DFT results

| crystal | symmetry | experiment | method | static dielectric constant ε$_0$ |
|---|---|---|---|---|
| triclinic InScRb$_2$I$_2$Br$_4$ | P$\bar{1}$ | - | DFT (PBEsol) | 13 |
| cubic Ga$_2$CaO$_4$ | Fd$\bar{3}$m | Ga2CaO4 (phase not stated): static permittivity = 10.6 (ceramic, microwave frequency, sintered at 1275 C) | DFT-LDA | 11 |